First-principles data

Calculations on lead replacing tin in Ni1 Sn2 Y6 (P-62m) (1 in 6) with HSE06 yield a substitution energy of 0.32 eV.

Calculations on arsenic replacing silicon (next to 3 Pd, 1 Si and 5 Ti) in Pd1 Si2 Ti2 (C2/m) (1 in 12) with SG4 yield a substitution energy of 0.60 eV.

With r2SCAN, we obtain for C substituting for N (4-fold site) in Li4Ca3Si2N6 (C2/m) (1 in 12) a substitution energy of 3.40 eV.

With MACE-MPA-0 (machine-learned potential), we obtain for strontium replacing rubidium in Au3 Bi2 Na2 Rb1 (R-3m) (1 in 4) a substitution energy of -0.90 eV.

Calculations on carbon replacing nitrogen in As3 In4 N1 (P-4m2) (1 in 4) with r2SCAN yield a substitution energy of 2.13 eV.

Calculations on silicon replacing indium (site 2 of 2) in Al3 Ga1 In2 P6 (Pm) (1 in 4) with mBEEF (remark: doubtful: it includes the strain energy of another functional's geometry) yield a substitution energy of 1.34 eV.

With r2SCAN, we obtain for Mg substituting for Ag (next to 8 Ag and 4 Ga) in Ag6GaAl (P4/mmm) (1 in 24) (remark: doubtful) a substitution energy of -0.45 eV.

With PBEsol, we obtain for Ru substituting for Ir (5-fold site) in Ir5Ge7 (I4mm) (1 in 15) a substitution energy of 0.29 eV.